Cs1 Rb1 Se1 (space group P4/nmm, #129) / DFT-PBEsol / bulk modulus B: 14 GPa
Ge2 I6 Mg1 (space group C2/m, #12) / rVV10 / bulk modulus B: 19 GPa
K1 La1 Rb1 S1 Te3 Y1 (space group Pm, #6) / hybrid DFT (HSE06) / bulk modulus B: 29 GPa
Ag2 F2 Pb2 Se1 Te1 (space group P4mm, #99) / AM05 / bulk modulus B: 65 GPa
H2 Hf1 Te1 (space group R3m, #160) / PET-OMAD-S (machine-learned potential) / bulk modulus B: 93 GPa
NaLiTe (space group P42/mmc) / PET-MAD-S 1.6 (machine-learned potential) / bulk modulus B: 24 GPa
TaVMoS6 (space group P3m1) / r2SCAN+D3(BJ) (remark: doubtful) / bulk modulus B: 55 GPa
Al1 As3 In3 Sb1 (space group Cm, #8) / PET-OMat-S (machine-learned potential) / bulk modulus B: 48 GPa
Ca1 Cu2 Sn2 (space group C2/m, #12) / hybrid DFT (HSE06) / bulk modulus B: 64 GPa
Cd7ZnSe8 (space group P3m1) / Stillinger-Weber (force field) / bulk modulus B: 55 GPa
Li2YScSe4 (space group P2/m) / PET-OMat-S (machine-learned potential) / bulk modulus B: 43 GPa
InGa2B2As5 (space group R3m) / PET-OMAD-S (machine-learned potential) / bulk modulus B: 76 GPa
Zn2Hg4Se3S3 (space group P1) / PET-OMAD-S (machine-learned potential) / bulk modulus B: 59 GPa
SrAgLaIn (space group P4mm) / PET-MAD-S 1.6 (machine-learned potential) / bulk modulus B: 37 GPa
BeCdSSe (space group Pmm2) / DFT-PBEsol / bulk modulus B: 70 GPa
BeMn3Se4 (space group R3m) / PET-OMat-S (machine-learned potential) (remark: not the ground state) / bulk modulus B: 48 GPa